First-principles data

DD-PBE0 on HSE06 geometries run on anatase titania (space group I4₁/amd), defect pair of substitutional N on the O site and substitutional N on the O site, charge +1, spin 1/2, about Cs symmetry, nucleus: Ti with 4 O at 1.88 to 1.93 Å and 2 N at 1.93 to 2.09 Å, 2.09 Å from the atom with the most spin (remark: hardly checked against measurements for such a metal; this charge is never the stable one; the orbital term is left out, and may be large) finished: dipolar hyperfine constant T for ⁴⁷Ti (A∥ = a_iso + 2T) = 0.92 MHz
DD-PBE0 on HSE06 geometries run on AlN (aluminium nitride), defect pair of substitutional Ti on the Al site and substitutional O on the N site, charge 0, spin 1, about Cs symmetry, nucleus: Ti with 3 N at 2.06 to 2.14 Å and 1 O at 2.16 Å, part of the defect and with the most spin (remark: transition-metal guests' couplings missed their lab check; the orbital term is left out, and may be large) finished: dipolar hyperfine constant T for ⁴⁷Ti (A∥ = a_iso + 2T) = -2.70 MHz